the gas-phase protolysis Pt(CH3)2(cod) + HI → Pt(CH3)(cod)I + CH4, cod: 1,5-cyclooctadiene
functional: ωB97X-D3(BJ)
Δ<sub>r</sub>S(298 K, 1 bar): -5.5 J/(mol K)
ΔZPE of reaction: 11.0 kJ/mol

amorphous InGaZnO_x (In/Ga/Zn molar ratio 5/1/3), O atom (bonded to 3 In and 1 Zn; to 3 In without the defect; 3.89 Å from the defect) at an O vacancy (charge +2; the missing O was bonded to 2 In, 1 Ga and 1 Zn; nearest metals In at 2.3 Å, In at 2.3 Å, Zn at 2.5 Å, Ga at 2.9 Å and In at 3.3 Å)
functional: LAK on r²SCAN geometries
remark: such values missed their lab check; a learned potential made the glass; the structure isn't a minimum in HSE06; includes a lasting rearrangement of the glass
¹⁷O quadrupolar coupling constant C_Q: -2.45 MHz

ZrN (space group Fm-3m), H<sub>i</sub> migration
functional: DFT-r2SCAN
remark: not checked against measurements
3D migration energy barrier E<sub>m</sub> without zero-point correction: 1.34 eV
migration energy for three-dimensional diffusion including zero-point energy: 1.31 eV

reaction of aqueous [BiF(H<sub>2</sub>O)<sub>7</sub>]2+ with F- to form [BiF<sub>2</sub>(H<sub>2</sub>O)<sub>5</sub>]+ and 2 H<sub>2</sub>O
functional: PBE0-D3(BJ)/SMD//B3LYP-D4 with 12 explicit outer waters
remark: the same calculation in ωB97M-V/SMD missed its lab check; the method's mean absolute error on like measurements is 2.2 log units
log10 of the stability constant at 25 °C: 5.5

bare Cu(111), reaction Hf(OtBu)4 → C16H35HfO4* + H* (by C-H scission; Hf(OtBu)4 = tetrakis(tert-butoxo)hafnium) at a full inhibitor layer of ethanol (bound by EtOH → C2H5O* + ½ H2; 4.7 per nm²), less one molecule per cell,, 1.48 nm² cell
functional: r²SCAN+rVV10
remark: not checked against measurements; the inhibitors move aside, over an unknown barrier
saddle-point energy relative to the isolated reactants: 0.67 eV
activation barrier from the adsorbed state: 1.64 eV
E<sub>TS</sub>(inhibited) − E<sub>TS</sub>(uninhibited), each at its best site: 1.01 eV
reaction energy with the products still adsorbed, referenced to the separated reactants: -0.07 eV

uncoated TiN(100) substrate, ordered monolayer of the phosphonic acid C8H19O3P (R-PO(OH)2 → RPO3H* + ½ H2, R = octyl), 4.48 molecules/nm², 2 per cell
functional: optB88-vdW on rev-vdW-DF2 geometries
remark: not checked against measurements
reaction energy per molecule relative to the uncoated surface and gas-phase molecules (negative = favorable): -4.13 eV

adsorbed CH<sub>2</sub>C(CH)O on Ru(0001)
functional: rev-vdW-DF2
remark: this method missed its lab check
formation energy (gas-phase references: CH<sub>4</sub>, H<sub>2</sub>O, H<sub>2</sub>): 2.78 eV

H-passivated Si(001)-(2×1) with a single As atom in the closest equivalent top-layer position that has no bond to the reaction site, reaction H* + H* → H2(g) (recombinative desorption) at neighbouring atoms of two dimers in one row (Si-H and Si-H), hydrogen-free arsenic atom, 2.36 nm² lateral cell
functional: r²SCAN+rVV10
zero-point energy difference between transition state and initial state: -0.10 eV
zero-point vibrational contribution to the energy of reaction to the separated products: -0.16 eV

Si-O bond breaking by H2O, with assistance from H<sub>3</sub>PO<sub>4</sub>, in the water-solvated Si(OSiH<sub>3</sub>)<sub>2</sub>F-OSiH<sub>3</sub> cluster model of SiO<sub>2</sub>, with 3 extra explicit water molecules and 1 M etchant, via an associative route
functional: ωB97M-V/SMD//B3LYP-D4
remark: this method missed its lab check
electronic energy of adduct INT3 minus the sum of the electronic energies of the isolated reactants: -8.1 kJ/mol
ΔE<sub>elec</sub> of TS4 (Si–O cleavage) vs. separated reactants: -13.2 kJ/mol
electronic energy of the exit-channel complex relative to the separated-reactant asymptote: -27.5 kJ/mol

reaction (EtCp)* → cyclo[C(CHCH3)CHCHCHCH]* + H* on Ni-terminated δ-Ni2Si(100) (axes b < a < c)
functional: harmonic transition-state theory on RPBE//rev-vdW-DF2
base-10 logarithm of the forward reaction rate constant in s⁻¹ at 200 °C: 6.1
base-10 logarithm of the forward reaction rate constant in s⁻¹ at 300 °C: 7.3
base-10 logarithm of the forward reaction rate constant in s⁻¹ at 400 °C: 8.1
lg(k<sub>rev</sub>/s⁻¹) at 300 °C, site-normalised, unit coverages: 7.2

Os (space group P63/mmc), free-standing 0.55 nm diameter [10-10] nanowire, 8 atoms per repeat, 300 K, current along the wire
functional: RPBE on rescaled r²SCAN geometries
remark: not checked against measurements; functionals differ widely on its moments; its moments gain little, and may vanish with more k-points
ballistic Landauer conductance at μ − E<sub>F</sub> = -0.2 eV: 2.55 G₀
ballistic Landauer conductance at μ − E<sub>F</sub> = -0.1 eV: 3.83 G₀
ballistic Landauer conductance at μ − E<sub>F</sub> = +0.1 eV: 4.82 G₀
ballistic Landauer conductance at μ − E<sub>F</sub> = +0.2 eV: 4.80 G₀

a-InGaZnO<sub>4</sub> obtained at a quenching rate of 270 K ps⁻¹, In atom (with a share of the trapped electrons; neighbours O at 2.08, 2.13, 2.21 and 2.30 Å; nearest metal Zn at 2.96 Å; 1.92 Å from the defect) at an O vacancy (charge 0; the missing O was bonded to 2 In and 2 Zn; nearest metals Zn at 1.7 Å, In at 1.9 Å, In at 2.1 Å, Zn at 2.6 Å and Zn at 3.2 Å)
functional: LAK ΔSCF on r²SCAN geometries
remark: not checked against measurements; a learned potential made the glass
In 3d binding energy relative to the average for indium in the defect-free film: -0.23 eV